First-principles data

A15 Mo3Ge, at 1.5 GPa by MACE-MPA-0 (machine-learned potential) => average volume per atom 15.2 Å3/atom